Crystal	Symmetry	System	Functional	Result
Li2O	Pn-3m	-	PET-OMat-S (machine-learned potential)	lowest optical phonon at the zone centre (negative if imaginary) -134.7 cm⁻¹
TaWCN	P-6	-	PET-OMat-S (machine-learned potential)	lowest optical phonon at the zone centre (negative if imaginary) 123.5 cm⁻¹
AuCu2Ti	F-43m	-	EAM (force field)	lowest optical phonon at the zone centre (negative if imaginary) 126.6 cm⁻¹
TiSiO4	F-43m	-	rigid-ion Morse (force field)	lowest optical phonon at the zone centre (negative if imaginary) 80.54 cm⁻¹
WMoSe4	P-6m2	ε_[0001] = -2.25%, uniaxial	CHGNet 0.3.0+D3(BJ) (machine-learned potential)	lowest optical phonon at the zone centre (negative if imaginary) 17.90 cm⁻¹
Pt3In3Sn2	Pm	-	PET-OMat-S (machine-learned potential)	lowest optical phonon at the zone centre (negative if imaginary) 43.46 cm⁻¹
NaSb	P4/mmm	-	GGA-PBEsol	lowest optical phonon at the zone centre (negative if imaginary) 114.2 cm⁻¹
Y2Sc3N5	R-3m	-	PET-OMAD-S (machine-learned potential)	lowest optical phonon at the zone centre (negative if imaginary) 102.4 cm⁻¹
PbSnO2	P4/nmm	(001) plane strained biaxially by +1.6%, remaining dimensions unchanged	PET-OMAD-S+D3(BJ) (machine-learned potential)	lowest optical phonon at the zone centre (negative if imaginary) 38.87 cm⁻¹
Sn2BiTaO6	Fm-3m	-	GGA-PBEsol	lowest optical phonon at the zone centre (negative if imaginary) -232.7 cm⁻¹
Al3PAs2	I-4m2	ε_[100] = -2.25%, uniaxial	GGA-PBE	lowest optical phonon at the zone centre (negative if imaginary) 90.49 cm⁻¹; mean electronic relative permittivity 8.965; long-wavelength refractive index (mean over directions) 2.994
TaS2	-	sheet, +1% biaxial strain in its plane	PET-OMat-S (machine-learned potential)	lowest optical phonon at the zone centre (negative if imaginary) 222.2 cm⁻¹
Ru3Co2Ni	Cmmm	-	PET-OMat-S (machine-learned potential)	lowest optical phonon at the zone centre (negative if imaginary) 131.9 cm⁻¹
BN	Fmm2	+1.5% biaxial strain parallel to (010)	rev-vdW-DF2	lowest optical phonon at the zone centre (negative if imaginary) 748.7 cm⁻¹
wurtzite SiGe	-	ε_[1-100] = +1%, uniaxial	GFN1-xTB (tight binding)	lowest optical phonon at the zone centre (negative if imaginary) 62.40 cm⁻¹
hcp Ir	P63/mmc	-	GGA-PBEsol	lowest optical phonon at the zone centre (negative if imaginary) 125.5 cm⁻¹
Pb2TiZrO6	P4/mmm	-	GGA-PBE	lowest optical phonon at the zone centre (negative if imaginary) -280.5 cm⁻¹
CuAu-I ordered InGaAs2	P-4m2	-	MACE-MPA-0 (machine-learned potential)	lowest optical phonon at the zone centre (negative if imaginary) 64.98 cm⁻¹
WPt2Te6	C2/m	-	SevenNet-l3i5 (machine-learned potential)	lowest optical phonon at the zone centre (negative if imaginary) 32.57 cm⁻¹
WSeTe	-	sheet, -1% biaxial strain in its plane	r2SCAN+D3(BJ)	lowest optical phonon at the zone centre (negative if imaginary) 142.1 cm⁻¹
MgHg4S4Se	R3m	-	PET-OMat-S (machine-learned potential)	lowest optical phonon at the zone centre (negative if imaginary) 20.42 cm⁻¹
SrCu2O3	Cmmm	at a pressure of 1.5 GPa	PET-OMat-S (machine-learned potential)	lowest optical phonon at the zone centre (negative if imaginary) 96.60 cm⁻¹
HfGe2SiO8	C222	-	MACE-MPA-0 (machine-learned potential)	lowest optical phonon at the zone centre (negative if imaginary) 106.8 cm⁻¹
hcp Ta	-	-	GGA-PBE	lowest optical phonon at the zone centre (negative if imaginary) -63.50 cm⁻¹
ZrHfN2	P4/mmm	-	MACE-MPA-0 (machine-learned potential)	lowest optical phonon at the zone centre (negative if imaginary) 113.8 cm⁻¹
Ag2HgO2	I4/mmm	-	GGA-PBE	lowest optical phonon at the zone centre (negative if imaginary) -26.59 cm⁻¹
Ir2Si	P63/mmc	at a pressure of 5 GPa	LDA	lowest optical phonon at the zone centre (negative if imaginary) -138.2 cm⁻¹
Ag3Cu2NiSn2	Pmm2	-	MACE-MPA-0 (machine-learned potential)	lowest optical phonon at the zone centre (negative if imaginary) 23.99 cm⁻¹
ScAlBN3	P3m1	-	PET-OMAD-S (machine-learned potential)	lowest optical phonon at the zone centre (negative if imaginary) 40.62 cm⁻¹
WCo3PtPd3	P-4m2	-	EAM (force field)	lowest optical phonon at the zone centre (negative if imaginary) 93.05 cm⁻¹
As2S2Te	I41md	-	MACE-MPA-0 (machine-learned potential)	lowest optical phonon at the zone centre (negative if imaginary) -144.4 cm⁻¹
Ga2NbSbO8	Cm	at the lattice parameters of Al2NbSbO8	GGA-PBEsol	lowest optical phonon at the zone centre (negative if imaginary) 93.45 cm⁻¹; mean electronic relative permittivity 4.283; long-wavelength refractive index (mean over directions) 2.070